Calculated properties

compound & system & theory & remark & energy of adsorption, negative when adsorption is favorable [eV] & ΔE$_{ads}$ relative to ½ O$_{2}$(g) [eV] \\
\hline
atomic O adsorbed on α-quartz SiO2(0001) with 9.7 F per nm² & coverage 0.70 per nm² & r2SCAN+rVV10 & not checked against measurements; a bond of the surface opens & -1.02 & 1.81 \\